First-principles data

RuCuF6 in P-1, #2
functional: r2SCAN+U
onset of opposite-spin states below the top of the valence band: 0.74 eV
energy of the other spin channel's band edge above the conduction band minimum: 1.47 eV

V2AlBiO8 in P-3m1, #164
functional: r²SCAN
shortest V–O bond length: 1.63 Å
shortest Al–O bond length: 1.89 Å
shortest Bi–O bond length: 2.42 Å

AuPdGdSi2 in I-4m2, #119
functional: r²SCAN
formation energy from the elements: -0.79 eV/atom

ScCa2NaTe4 in P2/m, #10
functional: r2SCAN+rVV10
mean atoms-in-molecules (AIM) basin volume for Na: 9.2 Å3
mean atoms-in-molecules (AIM) basin volume for Ca: 14.7 Å3
mean atoms-in-molecules (AIM) basin volume for Sc: 12.4 Å3
mean atoms-in-molecules (AIM) basin volume for Te: 46.8 Å3

PtBi6PbI12 in R-3, #148
functional: r2SCAN+rVV10
rigidity modulus: 7.4 GPa
tensile modulus: 18.8 GPa
Poisson's ratio ν: 0.28
crystallographic density D_x: 6.53 g/cm³
bulk modulus: 14.2 GPa
elastic anisotropy index Aᵁ: 1.8

RuAg3O3F3 in R3, #146
functional: r²SCAN
average on-site plus induced spin moment μ_s per Ru: 1.98 Bohr magnetons

MoNbTa in I4mm, #107
functional: r²SCAN
N(E_F) with SOC: 0.86 per eV per atom

KNiScF6 in Imma
functional: r2SCAN+U shifted to the HSE06 gap
index of refraction for a-polarized light (589 nm): 1.45
refractive index along the b axis at 589 nm: 1.42
refractive index n in the crystallographic c direction at λ = 589 nm: 1.44

Cs2U2O5F2 in C2/m
functional: r2SCAN+U
occupation n_5p per Cs atom: 5.9
Cs 5p-band center vs. VBM (occupied states): -7.57 eV
occupation n_6d per U atom: 1.6
U 6d-band center vs. VBM (occupied states): -3.90 eV
occupation n_5f per U atom: 2.5
U 5f-band center vs. VBM (occupied states): -1.60 eV

Bi2AuCuEu2 in P3m1, #156
functional: r2SCAN+rVV10
shortest Cu–Bi bond length: 2.75 Å
shortest Au–Bi bond length: 2.79 Å
shortest Eu–Au bond length: 3.20 Å
shortest Eu–Cu bond length: 3.23 Å

Hg2Mg2SF6 in Fd-3m, #227
functional: r²SCAN
ΔE_hull: 0.0 meV/atom
atomization energy per atom: 3.76 eV/atom
crystallographic density D_x: 6.45 g/cm³
E_form (SOC): -2.619 eV/atom

PtNb4Ta5 in P4/mmm, #123
functional: r²SCAN
real part of the dielectric function at 633 nm: -8.1
ε_2 at 633 nm: 18

SrSiS3 in P21/c, #14
functional: r2SCAN+rVV10
mean atoms-in-molecules (AIM) basin volume for Sr: 20.0 Å3
mean atoms-in-molecules (AIM) basin volume for Si: 5.8 Å3
mean atoms-in-molecules (AIM) basin volume for S: 35.1 Å3

copper thiophosphate (Cu3PS4) in P-43m, #215
functional: r²SCAN
450 nm reflectance: 35 %
550 nm reflectance: 32 %
633 nm reflectance: 27 %
650 nm reflectance: 27 %

barium iron niobate (Ba2FeNbO6) in P-3m1, #164
functional: HSE
theoretical band gap: 3.00 eV

SrBaLi2H6 in Fm-3m, #225
functional: HSE
theoretical band gap: 3.06 eV

Pt2SrSi in P6222, #180
functional: r²SCAN
rigidity modulus: 39.1 GPa
tensile modulus: 106 GPa
Poisson's ratio ν: 0.35
crystallographic density D_x: 10.4 g/cm³
bulk modulus: 120 GPa
elastic anisotropy index Aᵁ: 0.37

CuSm3SiS7 in P63, #173
functional: r²SCAN
mean atoms-in-molecules (AIM) basin volume for Sm: 17.5 Å3
mean atoms-in-molecules (AIM) basin volume for Cu: 12.8 Å3
mean atoms-in-molecules (AIM) basin volume for Si: 5.3 Å3
mean atoms-in-molecules (AIM) basin volume for S: 25.8 Å3

Zr3CoAl3Sn2 in P-62m
functional: r²SCAN
log-log slope of magnetic moment versus volume: 0.73
bulk modulus: 110 GPa

InNi4La2Sb3 in P-4m2, #115
functional: r²SCAN
crystallographic density D_x: 8.21 g/cm³

NpCa2K3O6 in C2/m, #12
functional: r²SCAN
shortest Np–O bond length: 2.17 Å
shortest Ca–O bond length: 2.39 Å
shortest K–O bond length: 2.71 Å

GaAuAgMg2 in P21/m, #11
functional: r²SCAN
Drude plasma frequency: 5.63 eV
rms electron group velocity at E_F: 8.93 ×10⁵ m/s
ρλ: 14.8 ×10⁻¹⁶ Ω m²
ω_p,min: 4.45 eV
largest intraband plasma frequency: 6.56 eV
ρλ product along the best axis: 11.4 ×10⁻¹⁶ Ω m²

Sc4CoGa12 in Im-3m
functional: r²SCAN
reflectance dip wavelength: 460 nm
reflectivity at the bottom of the spectral dip: 56 %

GaCu2Y in P63/mmc, #194
functional: r²SCAN
shortest Cu–Ga bond length: 2.54 Å
shortest Y–Cu bond length: 2.83 Å